Calculated properties

We ran PBE on Sc2GaAlN4 [Imm2, orthorhombic] (remark: doubtful: it includes the strain energy of another functional's geometry) and found that its relative energy vs. P4/mmm ordering is -21.97 meV/atom. We ran PBEsol on a two-dimensional structure of VSe2 (+0.5% equibiaxial in-plane strain) (remark: not the ground state) and found that its average distance from each atom to its closest neighbor is 2.465 angstrom, its thickness between the outermost atoms is 3.155 angstrom, its minimum first-shell distance around V is 2.465 angstrom and its d_max from V to its first coordination shell is 2.465 angstrom.